{"compound": "AuSn", "space_group": "P6̄m2, hexagonal", "method": "DFT (r2SCAN)", "lowest optical phonon at the zone centre (negative if imaginary) [cm⁻¹]": 59.05}
{"compound": "TaNi₆In", "space_group": "P4/mmm, tetragonal", "method": "MS0", "remark": "doubtful: it includes the strain energy of another functional's geometry", "formation energy [eV/atom]": -0.2}
{"compound": "NbWB₂", "space_group": "Amm2, orthorhombic", "method": "PBEsol+DMFT", "largest lasting moment of a d shell in the paramagnet [μB]": 0.084, "largest instantaneous moment of a d shell [μB]": 1.677, "mass enhancement of the quasiparticles": 1.032}
{"compound": "MnFe₂In₃", "space_group": "Cmmm, orthorhombic", "method": "DFT (PBEsol)", "density of states within about 0.4 eV of the Fermi level [states/eV per atom]": 0.713, "shear modulus (Hill average) [GPa]": 48.36, "Young's modulus (Hill average) [GPa]": 126.7, "highest zone-centre vibration of the computed cell [cm⁻¹]": 229.1, "largest spin moment on one atom [μB]": 3.211, "Poisson's ratio (Hill average)": 0.310}
{"compound": "Zr2Pt2GaSb", "space_group": "I-42d", "method": "DFT (LDA)", "remark": "doubtful: it includes the strain energy of another functional's geometry", "formation energy [eV/atom]": -1.0}
{"compound": "Cu₂CdGeS₄", "space_group": "I4̄2m, tetragonal", "method": "PBEsol+D3", "calculated band gap [eV]": 0.3, "measured": "Cu2CdGeS4 (orthorhombic, Pmn21): band gap 2.05 eV"}
{"compound": "ordered Ga₀.₄Al₀.₆P", "space_group": "I4̄m2, tetragonal", "method": "DFT (PBEsol)", "remark": "without LO-TO splitting", "highest zone-center phonon [cm-1]": 472}
{"compound": "In₄PAs₂Sb", "space_group": "P4̄2m, tetragonal", "method": "GFN1-xTB (tight binding)", "remark": "without LO-TO splitting", "highest zone-center phonon [cm-1]": 317}
{"compound": "RbKAuP", "space_group": "P2₁/m, monoclinic", "method": "DFT (PBEsol)", "formation energy [eV/atom]": -0.5}
{"compound": "LiLuZn", "space_group": "P6̄2m, hexagonal", "method": "DFT (r2SCAN)", "density of states within about 0.2 eV of the Fermi level [states/eV per atom]": 0.716}
{"compound": "Nb3Mo2", "space_group": "Fmmm", "method": "DFT (LDA)", "density of states within about 0.4 eV of the Fermi level [states/eV per atom]": 0.852}
{"compound": "CsRbSbF5", "space_group": "Amm2", "method": "GW (G0W0 from r2SCAN)", "calculated band gap [eV]": 7.8}
{"compound": "RbCaSbI₆", "space_group": "P312, trigonal", "method": "DFT (LDA)", "remark": "doubtful: it relaxed to a cell whose proportions differ from the given one's by over 8%", "formation energy [eV/atom]": -1.5}
{"compound": "Sr₂IrPtCN", "space_group": "F222, orthorhombic", "method": "MACE-MPA-0 (machine-learned potential)", "volume [Å³/atom]": 20}
{"compound": "Sr₆ZrO₈", "space_group": "Fm3̄m, cubic", "method": "DFT (PBEsol)", "electron effective mass [m_e]": 0.65}
{"compound": "Cu₂Al", "space_group": "Cmcm, orthorhombic", "method": "DFT (r2SCAN)", "electron-phonon coupling constant λ": 0.271, "electrons' mean free path at 300 K [nm]": 19.20}